First-principles data

rigid-ion Morse (force field) run on ZnCoO2 (P3m1, No. 156), (0001)-plane biaxial strain: -3%, cell clamped out of plane (remark: not the ground state) finished: E(ε) − E(0) = 22.47 meV atom⁻¹, mean biaxial stress (tension positive) = -10.90 GPa
PET-MAD-S 1.6 (machine-learned potential) run on In2AlGaO6 (R3), -3% biaxial strain in the (0001) plane, other dimensions held finished: E(ε) − E(0) = 33.59 meV atom⁻¹, mean biaxial stress (tension positive) = -18.20 GPa